Simulation summary

[optB88-vdW//r²SCAN+rVV10] amorphous Al₂O₃ surface bearing 7.2 OH groups per nm², H2 adsorbed on a full inhibitor layer of (dimethylamino)trimethylsilane (bound by SiMe3(NMe2) + H* → SiC3H9* + C2H7N; 2.7 per nm²), simulation cell cross-section 1.11 nm² (remark: r2SCAN+rVV10 missed its lab check on layers' densities and losses; one patch of a glass that a learned potential made; the slab has a lower form): molecular ΔE_ads (negative for binding) = -0.17 eV
[optB88-vdW//r²SCAN+rVV10] pristine Ru(0001), RuO4 adsorbed on a full inhibitor layer of methanesulfonic acid (bound by MeSO3H → CH3SO3* + ½ H2; 5.7 per nm²), simulation cell cross-section 1.57 nm² (remark: not checked against measurements; the adsorbed precursor is ionized, so this holds only at about one per cell): molecular ΔE_ads (negative for binding) = -1.64 eV
[optB88-vdW//r²SCAN+rVV10] amorphous SiO₂ surface bearing 4.1 OH groups per nm², bis(cyclopentadienyl)dihydridomolybdenum adsorbed, simulation cell cross-section 1.45 nm² (remark: not checked against measurements; one patch of a glass that a learned potential made; the slab has a lower form): molecular ΔE_ads (negative for binding) = -1.42 eV
[r²SCAN+rVV10] pristine W(110), bis(cyclopentadienyl)dihydridomolybdenum adsorbed on a full inhibitor layer of acetic acid (bound by AcOH → C2H3O2* + ½ H2; 7.4 per nm²), less one molecule per cell,, simulation cell cross-section 1.48 nm² (remark: not checked against measurements): molecular ΔE_ads (negative for binding) = -0.44 eV
[HSE06-D3(BJ)//r²SCAN+rVV10] amorphous Si₃N₄ with 4.3 NH₂ and 4.3 NH per 100 Å² of surface, MoO2Br2 adsorbed on a full inhibitor layer of acetylacetone (enol) (bound by Hacac + NH2* → C5H7O2* + NH3; 3.4 per nm²), simulation cell cross-section 1.16 nm² (remark: not checked against measurements; one patch of a glass that a learned potential made; the slab has a lower form): molecular ΔE_ads (negative for binding) = -1.02 eV
[optB88-vdW//r²SCAN+rVV10] amorphous HfO₂ surface bearing 6.7 OH groups per nm², butanethiol adsorbed, simulation cell cross-section 1.19 nm² (remark: not checked against measurements; one patch of a glass that a learned potential made): molecular ΔE_ads (negative for binding) = -1.17 eV
[r²SCAN+rVV10] clean (100)-oriented TiN surface, tricarbonyl(1,3-cyclohexadiene)ruthenium adsorbed on a full inhibitor layer of pyridine (bound by pyridine → C5H4N* + ½ H2; 4.5 per nm²), less one molecule per cell,, simulation cell cross-section 1.78 nm² (remark: not checked against measurements): molecular ΔE_ads (negative for binding) = -0.57 eV